Q: What does HSE06 hybrid DFT give for the CdPbO3 (0001) surface in No. 148 (t_film = 10.0 Å)?
A: The computed lowest direct band-gap energy E_dir is 1.809 eV.

Q: What does HSE06 hybrid DFT give for silicon incorporated on the germanium sublattice in stannite-type Cu2ZnGeTe4 (on 1 of 4 sublattice sites)?
A: The computed largest Eg near the Fermi energy is 0.463 eV and the computed highest occupied to lowest unoccupied eigenvalue gap is 0.463 eV.

Q: What does r2SCAN meta-GGA give for a neutral oxygen interstitial in Ag3MnP2O8 in No. 2 (42 atoms per supercell) (remark: doubtful: the run may have ended in a false, metastable or unconverged electronic or spin state)?
A: The total spin moment ms of the cell is 14 μ_B.

Q: What does r2SCAN meta-GGA give for iron incorporated on the silicon sublattice in Co2HfSi2 in No. 139 (on 1 of 10 sublattice sites)?
A: The D(E) averaged from about 0.4 eV below to about 0.4 eV above EF is 0.537 states/eV per atom.

Q: What does MACE-MPA-0 (machine-learned potential) give for Ti3Mo2Pt in No. 65?
A: The ΔHf is -0.5 eV per atom.

Q: What does r2SCAN+D3(BJ) give for a neutral V vacancy (site 1 of 2) in TaNb5V2C4 in Pm (24-atom cell, from the pure elements)?
A: The defect formation energy is 4.7 eV.

Q: What does HSE06 hybrid DFT give for MgLaCuGa2 in No. 119 (remark: doubtful: it includes the strain energy of another functional's geometry)?
A: The ΔHf is -0.5 eV per atom.

Q: What does r2SCAN+SOC give for MgScSe2 in No. 160?
A: The D(E) averaged from about 0.4 eV below to about 0.4 eV above EF is 0.511 states/eV per atom.

Task: estimate the DFT (PBEsol) result for ordered In0.2Ga0.8As0.8Sb0.2 in No. 44.
Answer: ΔHf -0.2 eV per atom

Q: What does AM05 give for a neutral vacant fluorine site (site 1 of 2) in CsH4AlO2F4 in No. 15 (24 atoms per supercell)?
A: The total spin moment ms of the cell is 1 μ_B and the largest single-site spin moment (m_max) is 0.070 μ_B.

Task: estimate the HISS result for a neutral nickel-on-zinc antisite defect (site 3 of 3) in Ni4AuZn3 in No. 51 (32 atoms per supercell).
Answer: D(E) averaged from about 0.4 eV below to about 0.4 eV above EF 0.314 states/eV per atom

Task: estimate the SevenNet-0 (machine-learned potential) result for MgCr5Te8 in No. 216.
Answer: ΔHf -0.3 eV per atom

Q: What does DFT-LDA give for Ag substituting for Cd in CdZn4SeTe4 in Cm (1 in 5)?
A: The computed largest Eg near the Fermi energy is 0.889 eV and the computed highest occupied to lowest unoccupied eigenvalue gap is 0.000 eV.

Q: What does PBEsol+DMFT give for a neutral Ga vacancy in Mn4ZnGaC2 in P-6m2 (32-atom cell)?
A: The largest long-lived d-shell local moment in the paramagnetic state is 1.876 μ_B and the highest instantaneous on-site magnetic moment of the d electrons is 2.582 μ_B.

Task: estimate the DFT (PBEsol) result for the MnFe2Ni2 (0001) surface in No. 166 (t_film = 4.0 Å).
Answer: computed band gap 0.0 eV

Q: What does optB86b-vdW give for platinum incorporated on the zirconium sublattice in 1T-zirconium ditelluride in No. 164 (on 1 of 9 sublattice sites) (remark: doubtful)?
A: The D(E) averaged from about 0.4 eV below to about 0.4 eV above EF is 0.348 states/eV per atom.

Q: What does TM give for the Cs2ZrCl4Br2 (100) surface in No. 12 (t_film = 12.8 Å)?
A: The IP is 6.2 eV.

Task: estimate the HSE06 hybrid DFT result for YAu4 in C2/m.
Answer: D(E) averaged from about 0.2 eV below to about 0.2 eV above EF 0.235 states/eV per atom

Q: What does r2SCAN+rVV10 give for a sheet of TiVSnS6 in R3 (2 layers)?
A: The D(E) averaged from about 0.2 eV below to about 0.2 eV above EF is 0.319 states/eV per atom.

Task: estimate the N12 result for ZrSnS4 in No. 8 (remark: doubtful: it includes the strain energy of another functional's geometry).
Answer: ΔHf -0.8 eV per atom

Task: estimate the LDA+U result for gadolinium(III) telluride in No. 62.
Answer: largest single-site spin moment (m_max) 6.905 μ_B

Q: What does HISS+SOC give for the CdHg2SeTe2 (100) surface in No. 44 (t_film = 6.8 Å) (remark: doubtful: it includes the strain energy of another functional's geometry)?
A: The γ_surf is 0.2 J/m².

Q: What does DFT-LDA give for a neutral tellurium-on-sulfur antisite defect in ordered In0.5Ga0.5S0.5Te0.5 in No. 187 (32-atom supercell, referenced to the pure elements) (remark: doubtful: it includes the strain energy of another functional's geometry)?
A: The defect formation energy is 0.3 eV.

Task: estimate the DFT (PBEsol) result for the (100) surface of Hf2Ge in I4/mcm (6.5 Å film).
Answer: work function Φ 3.2 eV

Q: What does HSE12s give for neutral interstitial carbon in HfNbN2 in No. 187 (48 atoms per supercell)?
A: The D(E) averaged from about 0.4 eV below to about 0.4 eV above EF is 0.232 states/eV per atom.

Q: What does PET-OMAD-S (machine-learned potential) give for the Pd5Au2Zn2 (100) surface in No. 12 (t_film = 11.2 Å)?
A: The γ_surf is 1.5 J/m².

Q: What does r2SCAN+D4 give for the SrLaZn2Si2 (11-20) surface in No. 164 (t_film = 10.5 Å)?
A: The D(E) averaged from about 0.2 eV below to about 0.2 eV above EF is 0.485 states/eV per atom.

Task: estimate the r2SCAN+D3(BJ) result for Se substituting for Te in Mo2S3Te in P-3m1 (1 in 6).
Answer: energy of substitution -1.0 eV

Q: What does MACE-MPA-0 (machine-learned potential) give for Cs2KCr3Te6 in No. 12?
A: The bulk elastic modulus is 33 GPa.

Q: What does r2SCAN meta-GGA give for LaYAuSi3 in No. 69?
A: The lattice parameter a is 8.211 Å, the unit-cell parameter b is 8.660 Å and the c lattice constant is 14.30 Å.

Q: What does DFT-LDA give for a neutral nickel-on-silicon antisite defect in Sc3NiGa3Si2 in No. 157 (27 atoms per supercell)?
A: The D(E) averaged from about 0.4 eV below to about 0.4 eV above EF is 0.419 states/eV per atom.

Task: estimate the HSE06 hybrid DFT result for a neutral vacant yttrium site in Y4ZrN5 in No. 87 (30 atoms per supercell).
Answer: D(E) averaged from about 0.4 eV below to about 0.4 eV above EF 0.001 states/eV per atom